| formula | symmetry | system | method | remark | magnetization M [Bohr magnetons per atom] | measured |
|---|---|---|---|---|---|---|
| Cr2PBr2I | Pmm2 | spins ferromagnetic | rev-vdW-DF2 | - | 1.00 | - |
| VMoSTe₃ | P3m1 | - | DFT (PBE) | - | 0.16 | - |
| SrCr2Ga2O7 | C2/c | - | PBE+U | - | 0.50 | - |
| Hf2WVO8 | Cmmm | -1% biaxial strain in the (100) plane | DFT-LDA | - | 0.24 | - |
| Bi₂FeAlSe₆ | R3 | - | BLYP | - | 0.48 | - |
| WReS₃Te | P3m1 | - | PBE+D3(BJ) | - | 0.05 | - |
| CoCu | P6̄m2 | uniaxial [112̄0] strain of +1.6% | DFT (PBE) | - | 0.80 | - |
| LiCrPBr | P3m1 | +1.5% biaxial strain in the (0001) plane | HSE06 hybrid DFT | - | 0.75 | - |
| RuCo3GeSi3 | R3 | - | r2SCAN meta-GGA | - | 0.15 | - |
| CrMoN₂ | R3̄m | using the TiMoN₂ cell parameters | DFT (PBEsol) | - | 0.69 | - |
| Mg2CoB2O6 | Pnnm | - | r2SCAN meta-GGA | - | 0.27 | - |
| CoNi2Cu2 | R-3m | -1% biaxial strain in the (0001) plane | DFT (PBEsol) | - | 0.53 | - |
| L10 FeNi | - | under 10 GPa | r2SCAN meta-GGA | - | 1.71 | Fe0.5Ni0.5 (alloy, Fm-3m) at ambient pressure: saturation moment per atom = 1.56 μB (single crystal, 300 K, disordered, volume magnetization) |
| FeCo2Ni4Cu | Pmm2 | - | vdW-DF2 | - | 1.00 | - |
| ahrensite (iron(II) orthosilicate) | - | using the Pd₂SiO₄ cell parameters | WC | - | 1.14 | - |
| Zr₄Co₇Ge₆ | Im3̄m | - | DFT (PBE) | - | 0.00 | - |
| TiNb₃Co₄ | P4/mmm | ε_biax = +2% in the (001) plane | DFT-LDA | - | 0.00 | - |
| Co₃Ni | P2/m | uniaxial [001] strain of +1.5% | DFT (PBEsol) | - | 1.37 | - |
| Rb₄MgNi₃F₁₂ | Cmmm | - | r2SCAN meta-GGA | - | 0.10 | - |
| VMoN₂ | P4/mmm | using the HfMoN₂ cell parameters | DFT (PBEsol) | - | 0.19 | - |
| TiPbPBr | - | sheet | DFT (PBE) | - | 0.13 | - |
| SbVTe₄ | - | sheet | DFT-LDA | - | 0.14 | - |
| VNiP₂S₆ | C2 | - | DFT (PBE) | - | 0.10 | - |
| B2 TiAu | - | - | r2SCAN meta-GGA | - | 0.62 | - |
| MnPtNi₂ | Pmm2 | ε_biax = -2% in the (001) plane | DFT (PBEsol) | - | 1.19 | - |
| IrCo₃GeSi₃ | Pm | - | DFT (PBE) | - | 0.06 | - |
| InFe₃O₆ | R3 | - | DFT (PBE) | - | 0.50 | - |
| PtCoPd | Imm2 | - | LDA (VWN) | - | 0.87 | - |
| Bi₂RuFeO₆ | R3 | ε_biax = -2% in the (0001) plane | DFT (PBEsol) | - | 0.39 | - |
| alpha-manganous sulfide | Fm3̄m | - | DFT (PBE) | not the ground state | 2.31 | - |
| Ba₂CoMoO₆ | Fm3̄m | biaxially strained by +2% in the (001) plane, cell otherwise fixed | r2SCAN meta-GGA | - | 0.30 | - |
| Fe3N4 | Fd-3m | on the lattice of Fe3O4 | DFT (PBE) | - | 0.13 | - |